Simulation summary

monoclinic HfO₂(1̄11) hydroxylated to 2.3 bridged and 2.3 terminal OH groups/nm², surface Hf atom (bonded to 6 O, and to F of the adsorbate; 1.6 Å below the adsorbate-free surface's top heavy atom; one of 2 alike) beside intact adsorbed WF6, coverage = 0.76/nm2; PBEsol ΔSCF on r2SCAN+rVV10 geometries (remark: its lab check passed, but had no case like this; its calibration, in a metal, may not carry over; less sure for a transition metal in a compound); Hf 4f7/2 core-level binding energy (CLBE, from the surface's pre-adsorption vacuum level, aligned to one measured peak): 21.25 eV